the reaction CNH* → CN* + H* on Ru(10-11) | r2SCAN+rVV10//rev-vdW-DF2 (remark: not checked against measurements) | reaction energy E_rxn, non-interacting separate adsorbates -0.38 eV
reaction MoH2(EtCp)2* → MoH(EtCp)2* + H* on Mo(110) | rev-vdW-DF2 (remark: this method puts whole depositions too far uphill) | reaction energy E_rxn, non-interacting separate adsorbates -0.23 eV